Simulation summary

* Ca and Ta co-doped wurtzite GaN (33.3% and 16.7% of cation sites, respectively), cell and ions relaxed to zero stress, one Ga24Ca16Ta8N48 SQS cell, single ferroelectric domain: r²SCAN+rVV10 (remark: this method missed its lab check; functionals disagree widely) piezoelectric strain coefficient d33,f of a laterally clamped film, along c 14.70 pm/V